Computed values

Ti<sub>3</sub>W(PO<sub>4</sub>)<sub>6</sub> (R3, #146) | DFT-r2SCAN | shear modulus 43 GPa | Young's modulus 106 GPa
Au2TlSb2 (C2/m) | r2SCAN+rVV10 | shear modulus 21 GPa | Young's modulus 55 GPa